First-principles data

compound & symmetry & system & functional & remark & result \\
\hline
bare (111)-oriented silver surface & - & ordered monolayer of the phosphonic acid C10H6F17O3P (R-PO(OH)2 → RPO3H* + ½ H2, R = 1H,1H,2H,2H-perfluorodecyl), surface density 2.32 molecules per nm², 1 in each cell & rev-vdW-DF2 & not checked against measurements & reaction energy per molecule relative to the uncoated surface and gas-phase molecules (negative = favorable) -1.63 eV; areal reaction energy ΔE/A (uncoated surface and gas as reference, ΔE < 0 favorable) -3.8 eV/nm²; φ (uncoated substrate) 4.78 eV \\
Ti–O bond cleavage in Ti(OH)3-OTi(OH)3 (a cluster model of TiO2) by H2O2 in aqueous solution with the reagent's O–O bond left intact & - & explicit solvation by 3 further H2O, 1 mol dm⁻³ etchant, mechanism in which the metal first coordinates the new ligand & PBE0-D3(BJ)/SMD//B3LYP-D4 & this method missed its lab check; includes the metal's uptake of water; the metal may hold too few waters; forms with a further bridge, which can be much lower, were left out & Gibbs free energy of the reactant complex relative to the separated reactants at 25 °C 0.5 kJ mol⁻¹; Gibbs energy of activation Δ‡G for TS1 measured from the isolated reactants (formation of the Ti-O bond, 25 °C) 15.6 kJ mol⁻¹; ΔG(INT1) at 25 °C relative to separated reactants (scissile bond intact, incoming non-water ligand coordinated to the metal) 9.6 kJ mol⁻¹; ΔG(TS2, 2 H transfers) vs. separated reactants at 25 °C 49.5 kJ mol⁻¹; G(INT2) − G(separated reactants) at 25 °C (bond intact, new non-aqua ligand on the metal) -14.9 kJ mol⁻¹; Gibbs free energy of TS3 (Ti–O bond formation with H transfer) relative to the separated reactants at 25 °C -8.5 kJ mol⁻¹ \\
iridium (Ir) & Fm-3m, #225 & isolated 1.09 nm thick (110) slab, 8 atomic layers thick, top surface covered by an ordered hydrogen overlayer at 9.5 atoms nm⁻², T = 300 K, current ∥ [1-10], from atomic-sphere projections & r2SCAN & - & ballistic conductance projected onto layer 6 from the top, normalized to the total 9.6 %; ballistic conductance projected onto layer 7 from the top, normalized to the total 12.7 %; ballistic conductance projected onto layer 8 from the top, normalized to the total 16.8 % \\
SiI3OC(CH3)(CHC(CH3)(O))* → SiI2OC(CH3)(CHC(CH3)(O))* + I* on Si-terminated CoSi2(111) & - & - & harmonic transition-state theory on rev-vdW-DF2 & this method missed its lab check on barriers; a lower, chelated state may have been missed & log10 of the forward rate constant in s⁻¹ at 200 °C 8.9; log10 of the forward rate constant in s⁻¹ at 300 °C 9.7; log10 of the forward rate constant in s⁻¹ at 400 °C 10.2 \\
Ru(cyclo-CH2CHCHCHCHCH)* → Ru* + cyclo-CH2CHCHCHCHCH* on Ru(0001) & - & - & rev-vdW-DF2 & this method missed its lab check; the path may rise further; only an estimate, as no saddle converged & forward barrier E_a,fwd, referenced to the adsorbed reactant 0.78 eV \\
acid dissociation equilibrium [Y(NH3)(H2O)7]³⁺ ⇌ [Y(NH3)(OH)(H2O)6]²⁺ + H⁺ in water & - & - & r2SCAN-D4/SMD//B3LYP-D4 with 12 explicit outer waters & the same calculation in ωB97M-V/SMD missed its lab check; the method's mean absolute error on like measurements is 2.6 log units & pK_a at 25 °C 3.8 \\
gas-phase reaction BiMe2(OtBu) → BiMe2 + OtBu & - & - & a collision-limit estimate on ωB97M(2)//PBE0-D3(BJ) & not checked against measurements & log10 of the upper limit to the high-pressure-limit rate constant (s⁻¹) at 200 °C -10.3; log10 of the upper limit to the high-pressure-limit rate constant (s⁻¹) at 300 °C -5.1; log10 of the upper limit to the high-pressure-limit rate constant (s⁻¹) at 400 °C -1.5 \\
amorphous indium gallium zinc oxide with an atomic ratio of In:Ga:Zn = 1:3:6 & - & O atom (bonded to 1 Ga and 2 Zn; 2.66 Å from the defect) at interstitial H (charge -1; as H on metal; nearest metals Zn at 1.7 Å, Zn at 1.7 Å, Ga at 2.6 Å, Zn at 2.7 Å and Ga at 3.0 Å) & HSE06 on r2SCAN geometries & such values missed their lab check; a learned potential made the glass; usually not the lowest form at this charge & C_Q(¹⁷O) 4.96 MHz \\
WCoP & Pnma, #62 & geometry optimized at the r²SCAN level, axis convention b < a < c & HSE06 + Boltzmann transport with a constant relaxation time & the same calculation in r2SCAN missed its lab check on Hall coefficients for a constant mean free path; the mean Hall coefficient's sign depends on the scattering that is assumed; so anisotropic that a polycrystal's value can lie far from the mean & normal Hall coefficient at 295 K (low field along a, negative for n-type conduction) 6.12 ×10⁻¹⁰ m³/C; ordinary R_H at 295 K (H ∥ b, low-field limit, negative if electron-like) -6.99 ×10⁻¹⁰ m³/C; ordinary weak-field Hall coefficient at 295 K with the field along the c axis (negative for electron-like carriers) 5.09 ×10⁻¹⁰ m³/C; direction-averaged ordinary low-field Hall coefficient R_H at 295 K (negative for electrons) 1.40 ×10⁻¹⁰ m³/C \\
rutile TiO2 with 1 Ba_Ti and 1 V_O per 16-f.u. cell & - & energetically most favorable arrangement found, stress-free (P1), referred to the ideal rutile cell with a ≤ b & r2SCAN+rVV10 & not checked against measurements; the rutile cell is partly reconstructed; the rutile cell can't hold a distortion that may lower it; the cell is polar, so this may be a frozen ferroelectric's response; undoped rutile TiO2 comes out much too soft; includes local shifts around the defects & ionic dipole moment per unit volume from formal charges 39.5 μC/cm² \\
B + Pt system (two neutral atoms in free space) & - & lowest state found, classical two-body scattering using the repulsive portion of V(R), COM collision energy & scalar-relativistic LDA & not checked against measurements & diffusion cross-section Q⁽¹⁾ at E = 100 eV 2.49 Å²; diffusion cross-section Q⁽¹⁾ at E = 300 eV 1.52 Å²; diffusion cross-section Q⁽¹⁾ at E = 1000 eV 0.739 Å²; diffusion cross-section Q⁽¹⁾ at E = 3000 eV 0.338 Å² \\
H interstitial in amorphous In-Ga-Zn-O (In:Ga:Zn = 3:1:1) & - & sample size 32 (sites that can act as electron traps), Fermi level at E_C & DD-PBE0 & a learned potential made the glass & proportion of sites with a stable charge of +1 100 % \\
H2(ads) → 2 H(ads) on Mo(110) with 10.7 preadsorbed H atoms per nm² & - & A = 1.12 nm² & harmonic transition-state theory on RPBE//rev-vdW-DF2 & - & 300 °C reverse rate constant per site at unit coverages, log10(k/s⁻¹) 4.6; log₁₀ of the reaction probability per gas-surface collision at 300 °C, without blocking by the layer -2.0 \\
gas-phase ion-pair formation e⁻ + CF3C≡CH → CF3CC⁺ (rearranged) + H⁻ + e⁻ & - & parent molecule: 3,3,3-trifluoropropyne & ωB97M-V//ωB97X-D3(BJ) & not checked against measurements & thermodynamic threshold (T = 0 K) 14.89 eV \\
oxygen vacancy in W(110)/amorphous Al2O3/W(110) capacitor stack & - & 1.4 Å from the outermost atomic plane of the electrode at interface 1, coordinated by 1 Al and 3 W, 8.8×10¹³ cm⁻² & r2SCAN & one site in one model & shortest distance between W atoms across the vacancy 2.82 Å \\
Si4O5N2 (amorphous) & - & one N2 molecule, diffusion bottleneck of a single cell, ring with 7 Si, 3 N and 4 O, center 2.18 Å from the nearest atom of the guest-free host, shortest contact d(N–O) = 2.36 Å & PBE0-D3(BJ) on r2SCAN+rVV10 geometries & not checked against measurements; a learned potential made the glass & bottleneck energy of the easiest permeation path through the glass, relative to the permeant in vacuum 2.29 eV; E_a for diffusion (highest transition state on the easiest route through the glass vs. the most stable site) 2.36 eV \\
BC/NiSi(111) with mixed Ni/Si termination & - & - & r2SCAN+rVV10//rev-vdW-DF2 & the same calculation in rev-vdW-DF2 missed its lab check & ΔE_form with BH3, CH4 and H2 gases as the energy reference 0.93 eV \\
OH-terminated 4H-SiC(0001) (one OH per surface Si atom) & - & band of the bend of OH bonded to Si (2 modes per cell) at the reacting site after the step O-H* + SiMe3(NMe2) → O-SiMe3* + HNMe2, simulation cell of 1.0 nm² & rev-vdW-DF2 & not checked against measurements; an idealized termination; the product may have lower forms & per-cell infrared absorption intensity for light polarized normal to the surface 23 km/mol \\
scandium-doped bulk AlN in the graphite-like hexagonal phase (sheets held planar, 16.7% total doping on a cation basis, alternating doped and undoped sheets) & - & no external stress, supercell composition Al40Sc8N48 & HSE06 on r2SCAN+rVV10 geometries & not checked against measurements & ΔE vs. wurtzite (B4) 148.4 meV per formula unit \\
gas-phase reaction SbH2(NiPr2) → SbH3 + iPrN=CMe2 & - & - & ωB97M(2)//PBE0-D3(BJ) & not checked against measurements & Δ‡H at 298 K (one step) 262.0 kJ mol⁻¹ \\
imidazole adsorbed on amorphous Al2O3 with 7.2 OH per nm² & - & non-dissociative adsorption, θ = 0.90 nm⁻² & rev-vdW-DF2//r2SCAN+rVV10 & not checked against measurements; one small patch, and a learned potential made the glass; the surface is metastable, as it has a lower form & adsorption energy, defined as E(adsorbate/surface) − E(surface) − E(free adsorbate) -1.45 eV \\
polar o-HfO2 with 6.25% of the cations replaced by Al and 1.56% of the O sites left vacant as compensation & - & (111)-oriented film, ε = 0% (biaxial), one Hf30Al2O63 special quasirandom structure, monodomain, x1 along the long cell axis, x3 along P referenced to fluorite & r2SCAN & not checked against measurements & effective d33 of a film clamped by its substrate, along the film normal -3.06 pm/V \\
P21/c monoclinic ZrO2 with cation-site Ta (6.25%) and anion-site N (3.12%) & - & σ = 0, single SQS configuration, Zr30Ta2O62N2 & r2SCAN+rVV10 & not checked against measurements & isotropic aggregate bulk modulus, (K_V + K_R)/2 183 GPa; shear modulus (Voigt–Reuss–Hill average) 94 GPa \\
non-crystalline In-Zn oxide of metal composition In:Zn = 1:3 & - & O atom (bonded to 1 In and 4 Zn; 2.79 Å from the defect) at an O vacancy holding two H (charge 0; as two H on metals; the missing O was bonded to 1 In and 3 Zn; nearest metals Zn at 1.9 Å, Zn at 2.1 Å, Zn at 2.2 Å, In at 2.3 Å and Zn at 3.0 Å) & r2SCAN & not checked against measurements; a learned potential made the glass; with the core hole its sign may differ & initial-state oxygen 1s core-electron binding energy minus its mean value in the film without defects -0.22 eV; initial-state O 1s core-level binding energy shift relative to the same atom in the defect-free structure -0.09 eV \\
GeSi3 & P-4m2 & H on Ge's site, an ordered alloy & r2SCAN & - & number of unpaired spins in charge state 0 1; number of unpaired spins in charge state -1 0.0; μ_H in the PAW sphere at defect charge state q = 0 0.00 μ_B \\
dried amorphous SiO2 surface with strained, exposed Si and a free OH density of 1.4 nm⁻² & - & B atom (in BCl2; bonded to 2 Cl, and to O of the surface) of reacted BCl3 (split into BCl2 (on O) and Cl (on Si)), adsorbate coverage of 0.69 per nm² & r2SCAN on r2SCAN+rVV10 geometries & one small patch, and a learned potential made the glass; the surface is metastable, as it has a lower form; other products may be lower & B Bader charge (ground state) 2.18 e; Bader charge of B with the core hole (hole charge included) 1.21 e; Bader electron gain ΔN of the adsorbate in response to core ionization (overestimates the transferred charge) 0.46 \\
diamond cubic Si & Fd-3m & Mg on Si's site, charge -2, Td symmetry & HSE06 at r2SCAN's lattice & - & average Mg–Si bond length (4 bonds of the defect Mg, 64-site supercell, single k-point) 2.487 Å \\
amorphous In-Ga-Zn oxide (In:Ga:Zn = 2:1:1) & - & Zn atom (bonded to 5 O; 3.70 Å from the defect) at an O vacancy holding one H (charge -1; as H on metal; the missing O was bonded to 2 In and 1 Ga; nearest metals Ga at 1.5 Å, In at 1.7 Å, In at 2.3 Å, Ga at 3.8 Å and In at 3.9 Å) & LAK on r2SCAN geometries & such values missed their lab check; a learned potential made the glass; metals trap two of the electrons, and in HSE06 such forms are almost never as stable as charge +1 & ⁶⁷Zn quadrupole coupling C_Q (eQV_zz/h) -10.8 MHz \\
unimolecular decomposition TaF2(OH)⁻ → F + TaF(OH)⁻ in vacuum & - & - & ωB97M-V//ωB97X-D3(BJ) & not checked against measurements; a ground state's spin is unsure & dissociation energy at 0 K 6.06 eV \\
oxygen interstitial near the heterointerface of an amorphous HfO2 film on amorphous In3GaZn2O8 & - & 0.9 Å into the amorphous HfO2 from interface 1, bonded to 2 Hf + 1 O at charge +1, bonded to 1 Hf + 1 In + 1 Zn at charge -2 & HSE06 & one site in one model; a metastable level; this method missed its lab check; includes rebonding & mass-weighted displacement ΔQ between charge states 0 and -1 11.0 amu^½ Å \\
w-GaN:Sc with Sc at 33.3% of cation sites & - & (0001) thin film, in-plane biaxial strain +2%, one Ga32Sc16N48 quasirandom supercell, homogeneous ferroelectric switching along the path through the planar h-BN-like configuration & r2SCAN & the same calculation in r2SCAN+rVV10 missed its lab check; real films switch at far lower fields & E_c (intrinsic, max. path slope, forward) 19.5 MV/cm; ideal coercive field from the steepest point of the switching energy profile, backward 19.5 MV/cm \\
zinc-blende GaAs & F-43m & interstitial N, charge -1, atom: As with 1 N at 1.84 Å and 3 Ga at 2.37 to 2.69 Å, 1.8 Å from the defect & HSE06 ΔSCF on r2SCAN geometries & such values missed their lab check; one k-point can split like atoms by about 0.3 eV & As 3d binding energy shift with respect to the pristine bulk -0.84 eV \\